DFT (r2SCAN) run on MgNi4P2 in P42/mnm finished: ΔH_f = -0.6 eV/atom
DFT (r2SCAN) run on Tb2MoSi2 in C2/m finished: shear modulus μ = 58 GPa, E-modulus = 146 GPa